First-principles data

HSE06 on r²SCAN geometries gives an O atom (bonded to 3 Ga at 1.89 to 1.94 Å) in amorphous In-Ga-O with In:Ga = 1:1 (quenched structure 1, no defects) (remark: such values missed their lab check; a learned potential made the glass) a ¹⁷O C_Q of 6.88 MHz. HSE06 on r²SCAN geometries predicts that an O atom (bonded to 1 Ga and 3 Zn at 1.88 to 2.13 Å) in InGaZnO₄ (amorphous, quench rate = 3 K/ps) (quenched structure 8, no defects) (remark: such values missed their lab check; a learned potential made the glass) has a ¹⁷O C_Q of 2.56 MHz. r2SCAN meta-GGA gives an O atom (bonded to 1 In and 2 Zn; 3.63 Å from the defect) at an O vacancy holding one H (charge -1; as H on metal; the missing O was bonded to 4 In; nearest metals In at 1.7 Å, In at 2.2 Å, In at 2.3 Å, In at 2.6 Å and In at 3.7 Å) in amorphous In-Ga-Zn oxide (In:Ga:Zn = 5:1:6) (remark: such values missed their lab check; a learned potential made the glass; it may ionize in a larger cell; metals trap two of the electrons, and in HSE06 such forms are almost never as stable as charge +1) a ¹⁷O C_Q of 2.91 MHz and an asymmetry parameter of the nuclear quadrupole interaction of 0.86. LAK on r²SCAN geometries predicts that an O atom (bonded to 2 In and 2 Zn at 2.02 to 2.15 Å) in amorphous In-Ga-Zn oxide (In:Ga:Zn = 2:1:1) (defect-free, quenched sample 5) (remark: such values missed their lab check; a learned potential made the glass) has a ¹⁷O C_Q of 1.52 MHz. r2SCAN meta-GGA gives an O atom (bonded to 3 Zn; 3.29 Å from the defect) at an O vacancy holding two H (charge +2; as one H on metal and a hydroxyl; the missing O was bonded to 2 In and 2 Zn; nearest metals In at 2.2 Å, In at 2.6 Å, Zn at 2.7 Å, Zn at 3.0 Å and In at 3.8 Å) in amorphous mixed oxide of indium, gallium and zinc in the atomic proportions 2:1:2 (remark: such values missed their lab check; a learned potential made the glass; the structure isn't a minimum in HSE06) a ¹⁷O C_Q of 4.91 MHz and an asymmetry parameter of the nuclear quadrupole interaction of 0.38. HSE06 on r²SCAN geometries gives an O atom (bonded to 1 Ga and 2 Zn; 3.15 Å from the defect) at an O vacancy holding two H (charge 0; as two H on metals; the missing O was bonded to 3 Ga; nearest metals Ga at 1.6 Å, Ga at 2.0 Å, Ga at 2.1 Å, Ga at 3.5 Å and Ga at 3.5 Å) in amorphous Ga-Zn oxide (Ga:Zn = 5:1) (remark: such values missed their lab check; a learned potential made the glass) a ¹⁷O C_Q of 5.34 MHz. r2SCAN meta-GGA predicts that an O atom (bonded to 1 In and 2 Ga; 3.02 Å from the defect) at an O vacancy holding one H (charge +1; as H on metal; the missing O was bonded to 2 In, 1 Ga and 1 Zn; nearest metals Ga at 1.7 Å, In at 2.1 Å, In at 2.6 Å, Zn at 2.6 Å and Ga at 3.7 Å) in amorphous mixed oxide of indium, gallium and zinc in the atomic proportions 1:3:2 (remark: such values missed their lab check; a learned potential made the glass) has a ¹⁷O C_Q of 4.00 MHz and an asymmetry parameter of the nuclear quadrupole interaction of 0.12.